Relaxed structures from a DFT study of the etch step *AsH + HF(g) → F (on 1 In) + *AsH-H (HF splitting its H-F bond; once the site has reacted with 1 HF) on bare In0.5Ga0.5As(110)

They can include metastable forms, forms that only their symmetry keeps from distorting, and reference structures, such as a clean host or a free molecule. Many lattices were held, and may come from another functional. Learned potentials proposed many of the starting structures, and made any amorphous part.

A slab (30 As, 2 F, 15 Ga, 2 H and 15 In atoms), relaxed in r2SCAN+rVV10 with the first 24 atoms held:
64
Lattice="10.1604 0 0 -0.0606 14.3474 0 0 0 25" pbc="T T F"
As 9.29 2.441 6
As 2.495 7.223 6.001
As 5.863 12.005 6.002
As 2.868 0.101 6.187
As 6.235 4.884 6.186
As 9.6 9.665 6.185
In 0.324 0.246 6.726
In 3.692 5.027 6.726
In 7.057 9.808 6.729
Ga 7.025 2.679 6.833
Ga 0.23 7.46 6.834
Ga 3.598 12.243 6.835
As 5.894 1.146 8.337
In 0.028 3.471 8.277
As 9.26 5.927 8.338
In 3.393 8.253 8.278
As 2.467 10.711 8.339
In 6.761 13.036 8.279
Ga 3.418 1.101 8.382
Ga 6.785 5.884 8.382
Ga -0.008 10.668 8.379
As 2.648 3.445 8.492
As 6.013 8.226 8.495
As 9.381 13.01 8.493
As 5.907 4.74 10.417
As 9.318 9.557 10.448
As 2.571 0.036 10.468
As 9.465 2.243 10.524
In 6.848 2.291 10.481
Ga 3.425 4.707 10.502
In 0.029 7.086 10.499
As 2.662 7.059 10.528
Ga 6.845 9.461 10.479
As 6.039 11.812 10.52
In 3.41 11.916 10.474
Ga 0.022 14.224 10.503
As 2.519 3.541 12.522
Ga 3.481 8.282 12.521
As 5.932 8.31 12.462
As 9.287 13.016 12.484
As 6.093 0.962 12.612
Ga 0.036 3.453 12.559
In 6.815 5.849 12.617
As 9.443 5.818 12.641
As 2.634 10.603 12.594
Ga 6.82 12.963 12.575
In 3.461 1.07 12.774
In 0.004 10.534 12.784
Ga 7.288 2.42 14.118
Ga 3.714 12.136 14.124
In 0.336 0.186 14.236
In 7.032 9.784 14.296
Ga 0.336 7.234 14.414
In 2.714 5.222 14.489
As 5.923 4.356 14.673
As 9.567 2.546 14.803
As 2.765 7.733 14.762
As 6.052 12.147 14.78
As 2.731 14.171 15.011
As 9.469 9.368 15.081
F 0.673 5.598 15.456
H 6.89 4.976 15.666
H 4.221 3.757 15.953
F 3.295 3.794 16.254

A slab (30 As, 2 F, 15 Ga, 2 H and 15 In atoms), relaxed in r2SCAN+rVV10 with the first 24 atoms held:
64
Lattice="10.1604 0 0 -0.0606 14.3474 0 0 0 25" pbc="T T F"
As 9.29 2.441 6
As 2.495 7.223 6.001
As 5.863 12.005 6.002
As 2.868 0.101 6.187
As 6.235 4.884 6.186
As 9.6 9.665 6.185
In 0.324 0.246 6.726
In 3.692 5.027 6.726
In 7.057 9.808 6.729
Ga 7.025 2.679 6.833
Ga 0.23 7.46 6.834
Ga 3.598 12.243 6.835
As 5.894 1.146 8.337
In 0.028 3.471 8.277
As 9.26 5.927 8.338
In 3.393 8.253 8.278
As 2.467 10.711 8.339
In 6.761 13.036 8.279
Ga 3.418 1.101 8.382
Ga 6.785 5.884 8.382
Ga -0.008 10.668 8.379
As 2.648 3.445 8.492
As 6.013 8.226 8.495
As 9.381 13.01 8.493
As 5.886 4.727 10.41
As 9.313 9.551 10.448
As 2.587 0.04 10.482
As 9.471 2.234 10.517
In 6.859 2.289 10.482
Ga 3.393 4.697 10.522
In 0.036 7.084 10.494
As 2.66 7.051 10.518
Ga 6.838 9.476 10.471
As 6.034 11.819 10.515
In 3.402 11.909 10.484
Ga 0.04 14.219 10.499
Ga 0.066 3.437 12.539
In 6.853 5.965 12.496
Ga 3.431 8.233 12.545
As 5.889 8.365 12.462
As 9.291 13.013 12.474
As 6.083 0.948 12.607
As 2.535 3.598 12.572
As 9.456 5.806 12.635
As 2.635 10.579 12.598
Ga 6.821 12.951 12.573
In 3.437 1.12 12.801
In 0.006 10.535 12.777
Ga 7.423 2.24 14.109
Ga 3.723 12.117 14.115
In 0.405 0.123 14.229
In 7.036 9.795 14.303
Ga 0.31 7.25 14.417
As 6.308 4.363 14.626
In 2.561 5.127 14.735
As 9.664 2.488 14.8
As 2.731 7.668 14.771
As 6.057 12.149 14.778
As 2.779 14.15 15.023
As 9.463 9.384 15.075
H 4.974 4.109 15.319
F 0.5 5.644 15.525
H 7.115 4.901 15.775
F 3.298 3.844 16.086

A slab (30 As, 2 F, 15 Ga, 2 H and 15 In atoms), relaxed in r2SCAN+rVV10 with the first 24 atoms held:
64
Lattice="10.1604 0 0 -0.0606 14.3474 0 0 0 25" pbc="T T F"
As 9.29 2.441 6
As 2.495 7.223 6.001
As 5.863 12.005 6.002
As 2.868 0.101 6.187
As 6.235 4.884 6.186
As 9.6 9.665 6.185
In 0.324 0.246 6.726
In 3.692 5.027 6.726
In 7.057 9.808 6.729
Ga 7.025 2.679 6.833
Ga 0.23 7.46 6.834
Ga 3.598 12.243 6.835
As 5.894 1.146 8.337
In 0.028 3.471 8.277
As 9.26 5.927 8.338
In 3.393 8.253 8.278
As 2.467 10.711 8.339
In 6.761 13.036 8.279
Ga 3.418 1.101 8.382
Ga 6.785 5.884 8.382
Ga -0.008 10.668 8.379
As 2.648 3.445 8.492
As 6.013 8.226 8.495
As 9.381 13.01 8.493
As 5.917 4.748 10.408
As 9.3 9.548 10.443
As 2.511 14.339 10.45
In 6.86 2.301 10.474
As 9.478 2.274 10.539
Ga 3.428 4.697 10.495
In 0.053 7.082 10.501
As 2.679 7.059 10.54
Ga 6.815 9.467 10.493
As 6.045 11.825 10.525
In 3.416 11.871 10.495
Ga 0.024 14.255 10.491
As 2.553 3.552 12.492
As 5.89 8.314 12.493
As 9.281 13.096 12.491
As 6.059 0.976 12.59
Ga 0.094 3.449 12.597
In 6.833 5.879 12.596
Ga 3.422 8.22 12.618
As 2.653 10.58 12.64
Ga 6.813 12.993 12.578
In 3.422 1.084 12.725
As 9.453 5.804 12.672
In 0.025 10.635 12.704
Ga 7.253 2.403 14.113
Ga 3.703 12.17 14.149
Ga 0.329 7.427 14.18
In 0.337 0.239 14.282
In 7.028 9.835 14.255
As 5.9 4.385 14.583
In 3.251 4.943 14.595
As 9.525 2.602 14.834
As 2.667 7.458 14.833
As 6.051 12.181 14.787
As 9.49 9.471 14.992
As 2.744 14.224 15.008
H 6.619 5.029 15.743
F 2.494 3.753 16.083
H 3.426 4.343 17.109
F 4.137 4.915 17.423

A slab (30 As, 2 F, 15 Ga, 2 H and 15 In atoms), relaxed in r2SCAN+rVV10 with the first 24 atoms held:
64
Lattice="10.1604 0 0 -0.0606 14.3474 0 0 0 25" pbc="T T F"
As 9.29 2.441 6
As 2.495 7.223 6.001
As 5.863 12.005 6.002
As 2.868 0.101 6.187
As 6.235 4.884 6.186
As 9.6 9.665 6.185
In 0.324 0.246 6.726
In 3.692 5.027 6.726
In 7.057 9.808 6.729
Ga 7.025 2.679 6.833
Ga 0.23 7.46 6.834
Ga 3.598 12.243 6.835
As 5.894 1.146 8.337
In 0.028 3.471 8.277
As 9.26 5.927 8.338
In 3.393 8.253 8.278
As 2.467 10.711 8.339
In 6.761 13.036 8.279
Ga 3.418 1.101 8.382
Ga 6.785 5.884 8.382
Ga -0.008 10.668 8.379
As 2.648 3.445 8.492
As 6.013 8.226 8.495
As 9.381 13.01 8.493
As 5.916 4.745 10.406
As 9.294 9.546 10.443
In 6.861 2.3 10.475
As 9.479 2.273 10.539
Ga 3.428 4.698 10.493
In 0.047 7.08 10.503
As 2.673 7.057 10.537
Ga 6.809 9.468 10.491
As 6.048 11.826 10.528
In 3.42 11.868 10.495
Ga 0.027 14.254 10.492
As 2.514 14.337 10.452
As 2.563 3.561 12.487
As 5.886 8.31 12.477
As 9.281 13.105 12.5
As 6.062 0.982 12.596
Ga 0.106 3.449 12.592
In 6.825 5.877 12.596
Ga 3.421 8.208 12.614
As 2.658 10.573 12.642
Ga 6.811 12.995 12.584
In 3.423 1.092 12.724
As 9.449 5.799 12.675
In 0.034 10.649 12.683
Ga 7.262 2.412 14.115
Ga 3.702 12.17 14.148
Ga 0.343 7.418 14.176
In 0.345 0.253 14.287
In 6.986 9.811 14.272
As 5.897 4.393 14.595
In 3.211 4.911 14.634
As 9.536 2.615 14.836
As 2.675 7.447 14.831
As 6.049 12.176 14.788
As 9.495 9.472 14.963
As 2.75 14.227 15.007
H 6.662 5.053 15.722
F 2.46 3.718 16.04
F 6.693 8.283 16.334
H 7.628 8.301 16.416

A slab (30 As, 2 F, 15 Ga, 2 H and 15 In atoms), relaxed in r2SCAN+rVV10 with the first 24 atoms held:
64
Lattice="10.1604 0 0 -0.0606 14.3474 0 0 0 25" pbc="T T F"
As 9.29 2.441 6
As 2.495 7.223 6.001
As 5.863 12.005 6.002
As 2.868 0.101 6.187
As 6.235 4.884 6.186
As 9.6 9.665 6.185
In 0.324 0.246 6.726
In 3.692 5.027 6.726
In 7.057 9.808 6.729
Ga 7.025 2.679 6.833
Ga 0.23 7.46 6.834
Ga 3.598 12.243 6.835
As 5.894 1.146 8.337
In 0.028 3.471 8.277
As 9.26 5.927 8.338
In 3.393 8.253 8.278
As 2.467 10.711 8.339
In 6.761 13.036 8.279
Ga 3.418 1.101 8.382
Ga 6.785 5.884 8.382
Ga -0.008 10.668 8.379
As 2.648 3.445 8.492
As 6.013 8.226 8.495
As 9.381 13.01 8.493
As 5.91 4.759 10.413
As 9.302 9.55 10.443
As 2.502 14.306 10.425
In 6.864 2.319 10.462
As 9.481 2.271 10.539
Ga 3.425 4.722 10.482
In 0.054 7.088 10.5
Ga 6.817 9.455 10.502
In 3.414 11.833 10.514
As 6.041 11.816 10.526
Ga 0.012 14.25 10.488
As 2.682 7.081 10.556
As 2.527 3.53 12.461
As 5.893 8.328 12.52
As 9.285 13.048 12.464
As 6.075 0.976 12.58
Ga 0.046 3.502 12.58
In 6.895 5.913 12.561
Ga 6.821 12.983 12.57
In 3.437 1.072 12.653
As 9.492 5.852 12.661
Ga 3.42 8.192 12.679
In -0.001 10.564 12.75
As 2.638 10.57 12.687
Ga 7.271 2.387 14.111
In 0.279 0.244 14.219
Ga 3.737 12.165 14.159
In 7.065 9.818 14.31
In 3.35 4.996 14.432
As 5.957 4.4 14.565
Ga 0.179 7.194 14.598
As 9.531 2.606 14.831
As 6.07 12.191 14.791
As 2.657 7.421 14.892
As 2.694 14.241 14.936
As 9.508 9.479 15.044
H 6.673 5.079 15.707
H 3.002 2.103 15.751
F 9.768 6.122 15.931
F 2.914 3.026 15.991

A slab (30 As, 2 F, 15 Ga, 2 H and 15 In atoms), relaxed in r2SCAN+rVV10 with the first 24 atoms held:
64
Lattice="10.1604 0 0 -0.0606 14.3474 0 0 0 25" pbc="T T F"
As 9.29 2.441 6
As 2.495 7.223 6.001
As 5.863 12.005 6.002
As 2.868 0.101 6.187
As 6.235 4.884 6.186
As 9.6 9.665 6.185
In 0.324 0.246 6.726
In 3.692 5.027 6.726
In 7.057 9.808 6.729
Ga 7.025 2.679 6.833
Ga 0.23 7.46 6.834
Ga 3.598 12.243 6.835
As 5.894 1.146 8.337
In 0.028 3.471 8.277
As 9.26 5.927 8.338
In 3.393 8.253 8.278
As 2.467 10.711 8.339
In 6.761 13.036 8.279
Ga 3.418 1.101 8.382
Ga 6.785 5.884 8.382
Ga -0.008 10.668 8.379
As 2.648 3.445 8.492
As 6.013 8.226 8.495
As 9.381 13.01 8.493
As 5.883 4.722 10.407
As 9.315 9.55 10.447
As 2.588 0.04 10.482
As 9.474 2.236 10.52
In 6.862 2.285 10.483
Ga 3.39 4.693 10.527
In 0.035 7.081 10.496
As 2.66 7.05 10.517
Ga 6.84 9.484 10.467
As 6.032 11.824 10.516
In 3.399 11.908 10.486
Ga 0.04 14.221 10.499
Ga 0.072 3.434 12.546
In 6.851 5.97 12.486
Ga 3.433 8.233 12.542
As 5.889 8.37 12.456
As 9.291 13.012 12.473
As 6.083 0.951 12.611
As 2.539 3.603 12.585
As 9.454 5.802 12.637
As 2.637 10.578 12.601
Ga 6.821 12.953 12.575
In 3.436 1.123 12.799
In 0.006 10.534 12.777
Ga 7.427 2.24 14.114
Ga 3.729 12.119 14.116
In 0.406 0.121 14.228
In 7.034 9.794 14.301
Ga 0.306 7.249 14.415
As 6.308 4.365 14.62
As 9.668 2.487 14.808
In 2.551 5.127 14.76
As 2.729 7.668 14.767
As 6.06 12.149 14.78
As 2.781 14.151 15.022
As 9.461 9.382 15.074
H 4.972 4.096 15.29
F 0.487 5.658 15.54
H 7.083 4.907 15.789
F 3.23 3.824 16.112
